Computed values

Formula; Symmetry; System; Theory; Result
La3Li4LuO4; I4mm, #107; cell parameters taken from La3LuAg4O4; r2SCAN+D3(BJ); DOS within ~0.4 eV of EF 0.414 states/eV per atom
Ti5MoN6; P-62m; on the lattice of W5MoN6; r²SCAN; "DOS within ~0.4 eV of EF 0.342 states/eV per atom; spin polarisation of the electronic states near the Fermi level -12.63 %; largest on-site spin moment 0.618 μ_B"
BaMgN4; C2, #5; -; TPSS; DOS within ~0.4 eV of EF 0.521 states/eV per atom
Ti8Fe2ZnCd; I4/mmm; +1.5% uniaxial strain along [001]; HSE; "DOS within ~0.4 eV of EF 0.490 states/eV per atom; E_strained − E_unstrained 0.997 meV atom⁻¹; stress along the uniaxial loading direction (positive for tension) 1.367 GPa"
Si2Ti2V; P4/mbm, #127; -; HSE; "DOS within ~0.4 eV of EF 0.393 states/eV per atom; maximum zone-centre vibrational frequency of the computational cell 504.6 cm-1"
MnVSe4; P2/m; -; HSE; "DOS within ~0.4 eV of EF 0.249 states/eV per atom; spin polarisation of the electronic states near the Fermi level 56.79 %; largest on-site spin moment 3.699 μ_B"
HfSSe; P3m1, #156; cell parameters taken from MoSSe; r2SCAN+D3(BJ); DOS within ~0.4 eV of EF 0.374 states/eV per atom
Ga2N3ScZr6; C2/m, #12; -; HSE; DOS within ~0.4 eV of EF 0.581 states/eV per atom
ClN2Na2; C2/m, #12; -; HSE12s; DOS within ~0.4 eV of EF 0.289 states/eV per atom
Hf2PTe2; C2/m, #12; -; rev-vdW-DF2; DOS within ~0.4 eV of EF 0.330 states/eV per atom
Ba2Ca8CdZn; I4/mmm, #139; -; GGA-PBEsol; "DOS within ~0.4 eV of EF 1.169 states/eV per atom; Hill shear modulus 10.27 GPa; modulus of elasticity (Hill average) 26.04 GPa; maximum zone-centre vibrational frequency of the computational cell 176.7 cm-1; E_mix (ref. BaCa4Zn and BaCa4Cd, both P4/mmm) 2.324 meV atom⁻¹; νH 0.267"
B2In5PSb6; R3m, #160; -; BEEF-vdW; DOS within ~0.4 eV of EF 0.094 states/eV per atom
Co4Ge5Si3; P-43m, #215; -; GGA-PBEsol; "DOS within ~0.4 eV of EF 0.456 states/eV per atom; maximum zone-centre vibrational frequency of the computational cell 310.4 cm-1; E_mix (ref. CoSi2 and CoGe2, both Fm-3m) 38.63 meV atom⁻¹"
C3SSe2Y6; C2/m, #12; at 4.5 GPa; DFT-LDA; DOS within ~0.4 eV of EF 0.156 states/eV per atom
Bi2InTe; P-1, #2; -; r2SCAN-L; DOS within ~0.4 eV of EF 0.283 states/eV per atom
Sr3LaFe4C4; I4mm; -; HSE; DOS within ~0.4 eV of EF 0.388 states/eV per atom